DFT (PBEsol) gives ordered Zn0.25Cd0.75Te [Pmm2, orthorhombic] (remark: without LO-TO splitting) a highest phonon wavenumber at q = 0 (without LO–TO splitting) of 173 cm⁻¹.
rev-vdW-DF2 predicts that 2H-tungsten ditelluride (remark: without LO-TO splitting) has a highest phonon wavenumber at q = 0 (without LO–TO splitting) of 239 cm⁻¹.
DFT (PBEsol) predicts that Ba2CrSbO6 [Fm-3m, cubic] (+1.5% biaxial strain in the (111) plane) (remark: without LO-TO splitting) has a highest phonon wavenumber at q = 0 (without LO–TO splitting) of 695 cm⁻¹.
hybrid DFT (HSE06) predicts that Rb3AuI2 [Immm, orthorhombic] (remark: without LO-TO splitting) has a highest phonon wavenumber at q = 0 (without LO–TO splitting) of 76 cm⁻¹.
PET-OMAD-S (machine-learned potential) predicts that ordered Mg0.4Cd0.6Se [R-3m, rhombohedral] (+3.6% shear strain between [1-100] and [11-20]) (remark: without LO-TO splitting) has a highest phonon wavenumber at q = 0 (without LO–TO splitting) of 279 cm⁻¹.
DFT (PBEsol) gives Rb2TeO4 [I4/mmm] (remark: without LO-TO splitting) a highest phonon wavenumber at q = 0 (without LO–TO splitting) of 703 cm⁻¹.
DFT (r2SCAN) predicts that Cs2PbF2At2 [I4/mmm, tetragonal] (at 1.5 GPa) (remark: without LO-TO splitting) has a highest phonon wavenumber at q = 0 (without LO–TO splitting) of 162 cm⁻¹.
CHGNet 0.3.0 (machine-learned potential) gives Ba2SrLa3Ca6 [I4mm, tetragonal] (+3% biaxial strain in the (110) plane, other dimensions held) (remark: without LO-TO splitting) a highest phonon wavenumber at q = 0 (without LO–TO splitting) of 119 cm⁻¹.